Calculated properties

Formula & System & Theory & Remark & Contribution of the assigned motion to the band [%] \\
\hline
hydroxylated α-cristobalite SiO$_{2}$(101) (single silanols, 4.9 OH/nm²) & band of the rock of CH2 bonded to C and N (mixed with the torsion of OH bonded to Si; C-C stretch of CH2 bonded to two C; the 2nd highest in wavenumber of 4 such; one mode per cell) at the reacting site after the step O-H* + SiMe3(NC4H8) → O-SiMe2(NC4H8)* + CH4, simulation cell of 1.6 nm² & r2SCAN+rVV10 & the product may have lower forms & 29 \\